DFT results

When Zr2SrPbO6 (P4/mmm) is calculated with PBEsol (remark: doubtful), the hole effective mass (harmonic mean over directions) is 1.587 m_e. We ran r²SCAN+rVV10 on Sc2GeSiO7 (Cm) (biaxially strained by +0.8% in the (001) plane) (remark: doubtful) and found that its hole effective mass (harmonic mean over directions) is 2.897 m_e.